Computed values

Compound, Space group, Functional, Calculated VBM–CBM gap [eV]
Ti5C2S, "Cmcm, No. 63", r2SCAN meta-GGA, 0.00